DFT results

Compound	Space group	System	Functional	Result
AgAu5In4Sb4	P-1, no. 2	at p = 6 GPa	r2SCAN	electronic density of states near the Fermi level (within about 0.4 eV) 0.342 states/eV per atom
ZrMoSn2S8	C2/m, no. 12	uniaxial [100] strain of +2.4%, laterally clamped	r2SCAN	electronic density of states near the Fermi level (within about 0.4 eV) 0.436 states/eV per atom; strain-induced change in total energy 3.427 meV per atom; σ (uniaxial, tension positive) 2.104 GPa
Cs4Na4Tl4BiSb3	R3m, no. 160	-	HSE06	theoretical energy gap 0.66 eV
NaLa2TlSe4	P2/m, no. 10	-	rMGGAC	theoretical energy gap 1.81 eV